## As4 Ga2 Si1 Zn1 (space group I-42m, tetragonal)
a photodiode's simulation (drift-diffusion, with HSE06's gap and carriers and r2SCAN's spectrum) results
bandwidth × quantum efficiency: 0.00 GHz
quantum efficiency at a wavelength of 850 nm: 0.00 %